DFT results

crystal; space group; theory; net magnetization [Bohr magnetons per atom]
FeMnO6Ti2; P1, No. 1; r²SCAN+U; 0.00
Al4BaIrSi2; P4/mmm, No. 123; r²SCAN; 0.00
NbGa7Sb8; F-43m; r²SCAN; 0.00
Ge3SbTe5; P3m1; r²SCAN+rVV10; 0.00
Ag2AuIn3O6; C2/m; r²SCAN+rVV10; 0.00
Zn3Mn2Ta6O20; P1; r²SCAN+U; 0.00
chalcopyrite lithium indium diselenide; -; r²SCAN; 0.00
AcInLi2Se4; I-42m, No. 121; r²SCAN; 0.00
In2N7P3; Cmc21, No. 36; r²SCAN; 0.00
CdGe2O5; C2/c, No. 15; r²SCAN; 0.00
GaInS3; Cmc21, No. 36; r²SCAN+rVV10; 0.00
Cu4Ga3AlTe8; P-4m2; r²SCAN+rVV10; 0.00
CaN7; C2/m, No. 12; r²SCAN; 0.00
BiO2 (bismuth dioxide); Pna21, No. 33; r²SCAN; 0.00
C3GaZr4; P63/mmc, No. 194; r²SCAN; 0.00
Mg10Sb2Te7; C2, No. 5; r²SCAN+rVV10; 0.00
Cu2Te (copper(I) telluride); P-3m1, No. 164; LDA; 0.00
Bi8La6O21; C2/m, No. 12; r²SCAN; 0.00
CsIrO8S2; P-1, No. 2; HSE; 0.00
Hf2S3; Fddd, No. 70; r²SCAN; 0.00
CaGaInO4; Pnma, No. 62; HSE; 0.00
NbGe2 (niobium digermanide); Fddd, No. 70; r²SCAN; 0.00
Co2(TeO3)F2; Pnma; r²SCAN+U; 0.00
NbO4Rb3; P213, No. 198; HSE; 0.00